According to r2SCAN molecular dynamics, a recoiling Si atom in SiGe in F-43m (bonded to 4 Ge, 144-atom cell at 0 K, kicked about 3° off [111], 3° from pointing at a bonded neighbour, on a line that passes 0.1 Å from the Ge atom 2.4 Å ahead, one trajectory after a recoil of 15.7 eV) has a potential energy over the perfect crystal's (at 412.87 fs) of 9.70 eV, a potential energy over the perfect crystal's (at 621.26 fs) of 9.80 eV and a potential energy over the perfect crystal's (at 929.3 fs) of 9.36 eV. At the RPBE on r2SCAN geometries level, a recoiling Si atom in Si3N4 (β-Si3N4 structure, bonded to 4 N, 182-atom cell at 0 K, kicked along [-0.23 -0.31 0.54 1], 41° from pointing at a bonded neighbour, on a line that passes 0.8 Å from the N atom 3.8 Å ahead, one trajectory after a recoil of 56.3 eV) (remark: not checked against measurements) shows a potential energy over the perfect crystal's (at the trajectory's highest frame) of 39.56 eV. According to r2SCAN molecular dynamics, a recoiling Si atom in SiC in P63mc (4H polytype, on one of the polytype's inequivalent sites, bonded to 4 C, 192-atom cell at 0 K, kicked about 3° off [10-10], 17° from pointing at a bonded neighbour, on a line that passes 0.5 Å from the C atom 1.8 Å ahead, one trajectory after a recoil of 24.8 eV) has a potential energy over the perfect crystal's (at 36.67 fs) of 21.45 eV, a potential energy over the perfect crystal's (at 56.3 fs) of 20.14 eV, a potential energy over the perfect crystal's (at 81.55 fs) of 17.37 eV, a potential energy over the perfect crystal's (at 124.29 fs) of 16.16 eV, a potential energy over the perfect crystal's (at 183.89 fs) of 14.90 eV and a potential energy over the perfect crystal's (at 275.17 fs) of 13.74 eV. According to HSE06 on r2SCAN geometries, a recoiling O atom in silicon(IV) oxide (SiO2) (α-quartz prototype, PKA CN = 2 (Si), N = 180 atoms, T = 0 K, v0 along [0.45 0.55 -1 -0.62], 48° to a PKA→neighbor bond, impact parameter b = 0.6 Å for O 4.5 Å downrange, E_PKA = 22.6 eV, single run) (remark: not checked against measurements) has a potential energy over the perfect crystal's (at the trajectory's highest frame) of 16.67 eV. According to r2SCAN, a recoiling O atom in Al2O3 (corundum structure, bonded to 4 Al, 190-atom cell at 0 K, kicked along [1 -0.64 -0.36 -0.5], 54° from pointing at a bonded neighbour, on a line that passes 0.7 Å from the O atom 2.6 Å ahead, one trajectory after a recoil of 32.6 eV) (remark: not checked against measurements) has a potential energy over the perfect crystal's (at the trajectory's highest frame) of 25.91 eV. According to PBEsol on r2SCAN geometries, a recoiling Ge atom in germanium (Ge) in No. 227 (individual trajectory, 144-atom cell, T = 0 K, struck atom bound to 4 Ge atoms and given 32.6 eV of kinetic energy, directed about 3° from [110] and 37° from the direction of a bonding partner, Ge atom 4.0 Å forward along the recoil axis at a lateral offset of 0.2 Å) (remark: not checked against measurements) has a potential energy over the perfect crystal's (at the trajectory's highest frame) of 19.43 eV. At the r2SCAN level, a recoiling C atom in carbon (C) in No. 227 (184-atom simulation box at 0 K, one trajectory at recoil energy 56.3 eV, 4 bonded C neighbours, knock-on along [-1 -0.48 0.9] at 16° to the direction towards one of them, C atom 1.5 Å forward along the recoil axis and 0.4 Å off it) (remark: not checked against measurements) shows a potential energy over the perfect crystal's (at the trajectory's highest frame) of 45.47 eV. At the RPBE on r2SCAN geometries level, a recoiling O atom in MgO in Fm-3m (bonded to 6 Mg, 184-atom cell at 0 K, kicked along [0.2 -0.44 1], 26° from pointing at a bonded neighbour, on a line that passes 0.8 Å from the Mg atom 4.6 Å ahead, one trajectory after a recoil of 42.8 eV) (remark: not checked against measurements) shows a potential energy over the perfect crystal's (at the trajectory's highest frame) of 31.62 eV. At the RPBE on r2SCAN geometries level, a recoiling O atom in hafnium(IV) oxide (HfO2) (monoclinic baddeleyite, a < b < c, β = 99°, PKA site CN = 4 (Hf), N = 192 atoms, T = 0 K, recoil angle ≈ 3° to [010] and 48° to a bonded neighbor's direction, O atom 2.7 Å ahead at impact parameter 0.4 Å, E_PKA = 24.8 eV, one MD run) (remark: not checked against measurements; may be off, as a trajectory didn't conserve energy well) shows a potential energy over the perfect crystal's (at the trajectory's highest frame) of 18.04 eV. At the RPBE on r2SCAN geometries level, a recoiling Si atom in Si in Fd-3m (bonded to 4 Si, 144-atom cell at 0 K, kicked along [-0.6 1 -0.49], 18° from pointing at a bonded neighbour, on a line that passes 0.7 Å from the Si atom 2.2 Å ahead, one trajectory after a recoil of 14.3 eV) (remark: not checked against measurements) shows a potential energy over the perfect crystal's (at the trajectory's highest frame) of 10.58 eV. According to PBEsol on r2SCAN geometries, a recoiling As atom in gallium monoarsenide (GaAs) in No. 216 (single 27.1 eV recoil event in a 144-atom cell at 0 K, 4-fold Ga coordination, launched ~3° from [110] and 33° from the vector to a bonded neighbour, initial line of flight passing 0.2 Å from the As atom 4.0 Å ahead) (remark: not checked against measurements) has a potential energy over the perfect crystal's (at the trajectory's highest frame) of 17.41 eV. According to r2SCAN, a recoiling N atom in Si2N2O (sinoite structure, axes c < b < a, bonded to 3 Si, 200-atom cell at 0 K, kicked along [0.34 0.45 -1], 51° from pointing at a bonded neighbour, on a line that passes 1.3 Å from the Si atom 1.1 Å ahead, one trajectory after a recoil of 17.2 eV) (remark: not checked against measurements) has a potential energy over the perfect crystal's (at the trajectory's highest frame) of 15.00 eV. According to r2SCAN, a recoiling N atom in aluminium nitride (AlN) in No. 186 (hexagonal wurtzite lattice, struck atom bound to 4 aluminum atoms, cell of 192 atoms at 0 K, a single 51.4 eV recoil in the [0.11 0.08 -0.19 -1] direction, 10° from heading straight for a bonded atom, initial line of flight missing the aluminum atom 1.9 Å ahead by 0.3 Å) (remark: not checked against measurements) has a potential energy over the perfect crystal's (at the trajectory's highest frame) of 37.26 eV.